According to PBEsol, the (112̄0) facet of trigonal In₃AsSb₂ [P3m1] (4.5 Å thick film) has an ionization potential of 4.91 eV.